At the r2SCAN+rVV10 level, ordered ZnTe0.5S0.5 (#115) shows a mixing energy relative to ZnS and ZnTe in the F-43m structure of 66.87 meV per atom.